Calculations on InGeSiP (Cc) with r2SCAN+rVV10 yield a magnetic moment of 0.00 μ_B/atom.